Simulation summary

HSE06 hybrid DFT predicts that a sheet of Bi3Sb3Se3TeS5 (remark: doubtful: it includes the strain energy of another functional's geometry) has a mixing energy relative to isostructural BiSbSeTe2 and BiSbSeS2 sheets of -3.038 meV per atom.